DFT results

With DFT (r2SCAN), we obtain for SnTa2O6 (C2/c) an ε(0) of 59.5. With r2SCANh, we obtain for NaAu3Ga4S8 (P1) an ε(0) of 7.8.